HSE12s predicts that an AlLa5Mg4(110) slab [P4/mmm, tetragonal] (thickness t = 10.9 Å) has a work function of 3.11 eV.

DFT-r2SCAN gives an AlB2P2As(100) slab [I-4m2, tetragonal] (thickness t = 5.2 Å) (remark: doubtful: the cell's symmetry or starting geometry may have kept it from a lower structure) a work function of 5.26 eV.

DFT (LDA) gives an ordered Ta0.875Nb0.125(100) slab [I4/mmm, tetragonal] (thickness t = 7.0 Å) a work function of 4.54 eV.

BEEF-vdW gives the (110) surface of TiTa4Mo5 [P4/mmm] (9.0 Å film) a work function of 4.78 eV.

DFT-r2SCAN predicts that a PdMgCa(100) slab [Pnma, orthorhombic] (thickness t = 14.5 Å) has a work function of 3.74 eV.

vdW-DF-cx gives an AgIrLa2(11-20) slab [R-3m, rhombohedral] (thickness t = 8.4 Å) a work function of 2.94 eV.

DFT-PBEsol predicts that an ordered Na0.5Li0.5NbSe2(10-10) slab [P-3m1, trigonal] (thickness t = 9.1 Å) has a work function of 4.09 eV.

HISS gives the (110) surface of Au7Ag2In2 [C2/m] (6.2 Å film) (remark: doubtful: the cells may differ in a second way, such as a distortion that only some of them made, so their differences needn't come from the stated change) a work function of 4.59 eV.

HSE12 predicts that the (100) surface of Nb6WRh [I4/mmm] (4.6 Å film) has a work function of 4.37 eV.

DFT-HSE06 predicts that a (110) film of PdAuIn2 (about 12 Å thick) has a work function of 4.45 eV.

DFT-PBEsol gives a Sc5Sb4Se(010) slab [Immm, orthorhombic] (thickness t = 8.6 Å) a work function of 3.86 eV.

DFT-r2SCAN predicts that a Rh8Nb(110) slab [I4/mmm, tetragonal] (thickness t = 11.4 Å) has a work function of 4.77 eV.

HSE03 gives the (10-10) surface of ScRhAs [P-62m] (22.7 Å film) a work function of 3.52 eV.

r²SCAN+SOC gives an AlY3(111) slab [Pm-3m, cubic] (thickness t = 10.9 Å) a work function of 3.48 eV.

DFT-r2SCAN predicts that a PdRhIr(10-10) slab [P-3m1, trigonal] (thickness t = 9.4 Å) has a work function of 5.07 eV.

DFT-r2SCAN gives an Al3Ni(001) slab [Pnma, orthorhombic] (thickness t = 9.6 Å) a work function of 4.07 eV.